DFT results

We ran harmonic transition-state theory on optB88-vdW//rev-vdW-DF2 on detachment of the CH₂CH₂CHCHCH₂CHCHCH ring from Rh(cyclo[CH₂CH₂CHCHCH₂CHCHCH])* on Rh(100), with both the ring and Rh remaining adsorbed (remark: the same calculation in rev-vdW-DF2 missed its lab check on barriers; DFT didn't follow the whole path) and found that its log₁₀ of the forward rate constant kf (s⁻¹) at 200 °C is 2.8, its log₁₀ of the forward rate constant kf (s⁻¹) at 300 °C is 4.4, its log₁₀ of the forward rate constant kf (s⁻¹) at 400 °C is 5.6 and its log10 of the reverse rate coefficient in s⁻¹ per surface site at 300 °C, for unit coverages of the reacting species is 2.0. When dissociation of adsorbed AlF₂I into AlFI* and F* on Al-terminated Ni₂Al₃(101̄1) is calculated with harmonic transition-state theory on optB88-vdW//rev-vdW-DF2 (remark: the same calculation in rev-vdW-DF2 missed its lab check on barriers), the log₁₀ of the forward rate constant kf (s⁻¹) at 200 °C is 6.6, the log₁₀ of the forward rate constant kf (s⁻¹) at 300 °C is 7.7, the log₁₀ of the forward rate constant kf (s⁻¹) at 400 °C is 8.6, the log10 of the reverse rate coefficient in s⁻¹ per surface site at 300 °C, for unit coverages of the reacting species is 10.0 and the log10 of the reactive sticking coefficient at 300 °C is 0.0. When the formation of SiH₃SiH₂* and H* from Si₂H₆* on the Co/Si-terminated CoSi(100) slab with CH₂CHCH₂ preadsorbed at a surface density of 3.4 nm⁻² (A = 1.17 nm²) is calculated with harmonic transition-state theory on RPBE//rev-vdW-DF2 (remark: the layer rearranges into a higher form than its reference, and a lower one may exist; an adsorbed state may be short-lived; it may split as it lands), the log₁₀ of the forward rate constant kf (s⁻¹) at 200 °C is 12.4, the log₁₀ of the forward rate constant kf (s⁻¹) at 300 °C is 12.6 and the log₁₀ of the forward rate constant kf (s⁻¹) at 400 °C is 12.7. When the reaction Ni(iPr-amd)2* → Ni(iPr-amd)* + iPr-amd* on Al/Ni-terminated NiAl(110) precovered with 4.9 C2H5 per nm² (1.64 nm² cell, iPr-amd: N,N'-diisopropylacetamidinate) is calculated with harmonic transition-state theory on r²SCAN+rVV10//rev-vdW-DF2 (remark: the same calculation in rev-vdW-DF2 missed its lab check on clean surfaces' barriers; the barrier may be too high, as the path starts above the reactants' lowest state; may be too fast, as any rise to the separated fragments isn't counted), the log₁₀ of the forward rate constant kf (s⁻¹) at 200 °C is -18.2, the log₁₀ of the forward rate constant kf (s⁻¹) at 300 °C is -12.8, the log₁₀ of the forward rate constant kf (s⁻¹) at 400 °C is -9.0 and the log10 of the reactive uptake coefficient at 300 °C, excluding site blocking by the layer is -23.7. We ran harmonic transition-state theory on r²SCAN+rVV10//rev-vdW-DF2 on the reaction HI* → H* + I* on Mo(110) precovered with 2.9 (CH3)3CN per nm² (1.75 nm² cell) (remark: the same calculation in rev-vdW-DF2 missed its lab check on clean surfaces' barriers; the saddle is mainly another motion than the bond's breaking) and found that its log₁₀ of the forward rate constant kf (s⁻¹) at 200 °C is 11.2, its log₁₀ of the forward rate constant kf (s⁻¹) at 300 °C is 11.4, its log₁₀ of the forward rate constant kf (s⁻¹) at 400 °C is 11.6 and its log10 of the reverse rate coefficient in s⁻¹ per surface site at 300 °C, for unit coverages of the reacting species is -12.8. We ran harmonic transition-state theory on rev-vdW-DF2 on AlH₃I* → AlH₂I* + H* on Al/Cu-terminated θ-CuAl₂(101) (remark: this method missed its lab check on barriers; no saddle was found on the path) and found that its log₁₀ of the forward rate constant kf (s⁻¹) at 200 °C is 11.8, its log₁₀ of the forward rate constant kf (s⁻¹) at 300 °C is 12.1, its log₁₀ of the forward rate constant kf (s⁻¹) at 400 °C is 12.3 and its log10 of the reverse rate coefficient in s⁻¹ per surface site at 300 °C, for unit coverages of the reacting species is 10.2. When the reaction Hf(HN(CH3)2)(N(CH3)2)CpN* → Hf(N(CH3)2)CpN* + HN(CH3)2* on Hf/N-terminated HfN(100) is calculated with harmonic transition-state theory on rev-vdW-DF2 (remark: this method missed its lab check on barriers; the barrier may be far too high, as the path may not begin at the reactant's lowest pose; no saddle, as the path falls straight to the products), the log₁₀ of the forward rate constant kf (s⁻¹) at 200 °C is 3.8, the log₁₀ of the forward rate constant kf (s⁻¹) at 300 °C is 5.5, the log₁₀ of the forward rate constant kf (s⁻¹) at 400 °C is 6.7 and the log10 of the reverse rate coefficient in s⁻¹ per surface site at 300 °C, for unit coverages of the reacting species is 1.9. We ran harmonic transition-state theory on RPBE//rev-vdW-DF2 on Zr(C₂H₅)I₃* → Zr(C₂H₄)I₃* + H* on the Al-terminated D0₂₃ ZrAl₃(110) surface (remark: the barrier may be too low, as DFT didn't follow the whole path) and found that its log₁₀ of the forward rate constant kf (s⁻¹) at 200 °C is 7.6, its log₁₀ of the forward rate constant kf (s⁻¹) at 300 °C is 8.6, its log₁₀ of the forward rate constant kf (s⁻¹) at 400 °C is 9.3 and its log10 of the reverse rate coefficient in s⁻¹ per surface site at 300 °C, for unit coverages of the reacting species is 8.3. When dissociation of adsorbed AlH(CH₃)₂Cl into Al(CH₃)₂Cl* and H* on Al-terminated Al₃Ta(110) is calculated with harmonic transition-state theory on r²SCAN+rVV10//rev-vdW-DF2 (remark: the same calculation in rev-vdW-DF2 missed its lab check on barriers), the log₁₀ of the forward rate constant kf (s⁻¹) at 200 °C is 9.3, the log₁₀ of the forward rate constant kf (s⁻¹) at 300 °C is 9.7, the log₁₀ of the forward rate constant kf (s⁻¹) at 400 °C is 10.0 and the log10 of the reverse rate coefficient in s⁻¹ per surface site at 300 °C, for unit coverages of the reacting species is 9.7. We ran harmonic transition-state theory on optB88-vdW//rev-vdW-DF2 on the reaction MoHCp2* → MoH(Cp)* + (Cp)* on Mo/Si-terminated tetragonal MoSi2(110) (remark: the same calculation in rev-vdW-DF2 missed its lab check on barriers) and found that its log₁₀ of the forward rate constant kf (s⁻¹) at 200 °C is 8.1, its log₁₀ of the forward rate constant kf (s⁻¹) at 300 °C is 8.9, its log₁₀ of the forward rate constant kf (s⁻¹) at 400 °C is 9.6 and its log10 of the reverse rate coefficient in s⁻¹ per surface site at 300 °C, for unit coverages of the reacting species is 4.7. When the surface step SiH₃Cl* → SiH₃* + Cl* on the Si-terminated (011) facet of MnP-structured RhSi (axis convention b < a < c) at 12.6 Si/nm² precoverage (A = 1.58 nm²) is calculated with harmonic transition-state theory on rev-vdW-DF2 (remark: this method missed its lab check on clean surfaces' barriers; the search may have missed a lower arrangement of the layer), the log₁₀ of the forward rate constant kf (s⁻¹) at 200 °C is 6.8, the log₁₀ of the forward rate constant kf (s⁻¹) at 300 °C is 7.6, the log₁₀ of the forward rate constant kf (s⁻¹) at 400 °C is 8.2 and the log10 of the reactive sticking coefficient at 300 °C is -4.6. We ran harmonic transition-state theory on rev-vdW-DF2 on the surface reaction CH₃CH(CH₃)OH(ad) → CH₃CH(CH₃)O(ad) + H(ad) on ethylbenzene-modified Ru(0001) (1.3 molecules nm⁻²) (1.59 nm² cell, PhEt: ethylbenzene) (remark: this method missed its lab check on clean surfaces' barriers; may be too fast, as any rise to the separated fragments isn't counted) and found that its log₁₀ of the forward rate constant kf (s⁻¹) at 200 °C is 8.9, its log₁₀ of the forward rate constant kf (s⁻¹) at 300 °C is 9.6 and its log₁₀ of the forward rate constant kf (s⁻¹) at 400 °C is 10.1. When the reaction HCOOH* → HCO* + OH* on Ir(111) precovered with 1.9 hfac per nm² (1.61 nm² cell, hfac: hexafluoroacetylacetonate) is calculated with harmonic transition-state theory on optB88-vdW//rev-vdW-DF2 (remark: the same calculation in rev-vdW-DF2 missed its lab check on clean surfaces' barriers), the log₁₀ of the forward rate constant kf (s⁻¹) at 200 °C is 6.3, the log₁₀ of the forward rate constant kf (s⁻¹) at 300 °C is 7.2 and the log₁₀ of the forward rate constant kf (s⁻¹) at 400 °C is 7.9. When the reaction CH4* → CH3* + H* on Si-terminated IrSi(011) (axes b < a < c) precovered with 8.9 CH3 per nm² (A = 1.57 nm²) is calculated with harmonic transition-state theory on r²SCAN+rVV10//rev-vdW-DF2 (remark: the same calculation in rev-vdW-DF2 missed its lab check on clean surfaces' barriers; the layer rearranges into a lower form than its reference; the layer has a lower arrangement that the search missed; counts from the reactant's rearranged layer; the top may be too high, as its layer is in a higher form than the reactant's), the log₁₀ of the forward rate constant kf (s⁻¹) at 200 °C is -9.8, the log₁₀ of the forward rate constant kf (s⁻¹) at 300 °C is -6.5 and the log₁₀ of the forward rate constant kf (s⁻¹) at 400 °C is -4.2. We ran harmonic transition-state theory on optB88-vdW//rev-vdW-DF2 on the reaction Ru(acac)3* → Ru(CH3C(O)CC(CH3)O)(acac)2* + H* on Al-terminated RuAl(100) precovered with 11.2 H per nm² (1.61 nm² cell, acac: acetylacetonate) (remark: the same calculation in rev-vdW-DF2 missed its lab check on clean surfaces' barriers; the barrier may be far too high, as the path may not begin at the reactant's lowest pose; may be too fast, as any rise to the separated fragments isn't counted) and found that its log₁₀ of the forward rate constant kf (s⁻¹) at 200 °C is -14.2, its log₁₀ of the forward rate constant kf (s⁻¹) at 300 °C is -9.8 and its log₁₀ of the forward rate constant kf (s⁻¹) at 400 °C is -6.7. When the Langmuir–Hinshelwood reaction between H₂O* and I* giving HI* and OH* on Si-terminated HfSi(210) (axis convention b < c < a) is calculated with harmonic transition-state theory on optB88-vdW//rev-vdW-DF2 (remark: the same calculation in rev-vdW-DF2 missed its lab check on barriers; a lower minimum lies just before the saddle), the log10 of the forward rate constant in site⁻¹ s⁻¹ at 200 °C and unit coverages is 4.0, the log10 of the forward rate constant in site⁻¹ s⁻¹ at 300 °C and unit coverages is 5.5 and the log10 of the forward rate constant in site⁻¹ s⁻¹ at 400 °C and unit coverages is 6.6.